We ran r2SCAN+SOC on Hg1 O6 V2 in Pbca, #61 and found that its r2SCAN band gap with spin-orbit coupling is 2.25 eV.
When K2 O8 Rb1 V2 Y1 in P-3m1, #164 is calculated with r2SCAN+SOC, the r2SCAN band gap with spin-orbit coupling is 3.79 eV.
When C12H18N2O2 in C2/c, #15 is calculated with r2SCAN+SOC, the r2SCAN band gap with spin-orbit coupling is 3.39 eV.
We ran r2SCAN+SOC on C14H8Cl2 in P-1, #2 and found that its r2SCAN band gap with spin-orbit coupling is 1.72 eV.
We ran r2SCAN+SOC on In1 N7 P4 in Pmn21, #31 and found that its r2SCAN band gap with spin-orbit coupling is 3.22 eV.
We ran r2SCAN+SOC on Br1 O3 Sc1 Sr2 in P4/nmm, #129 and found that its r2SCAN band gap with spin-orbit coupling is 4.67 eV.
When In1 Mg2 Nb1 O6 in R3, #146 is calculated with r2SCAN+SOC, the r2SCAN band gap with spin-orbit coupling is 3.83 eV.
We ran r2SCAN+SOC on KSb2Se4 in P-1 and found that its r2SCAN band gap with spin-orbit coupling is 1.23 eV.
We ran r2SCAN+SOC on BaAu2SnSe4 in I222 and found that its r2SCAN band gap with spin-orbit coupling is 0.80 eV.
We ran r2SCAN+SOC on I2 Se2 Sn3 in C2/m, #12 and found that its r2SCAN band gap with spin-orbit coupling is 0.62 eV.
We ran r2SCAN+SOC on BaLaBi2Se6 in P21/c and found that its r2SCAN band gap with spin-orbit coupling is 0.30 eV.
We ran r2SCAN+SOC on CsTl5O8 in C2/m and found that its r2SCAN band gap with spin-orbit coupling is 0.58 eV.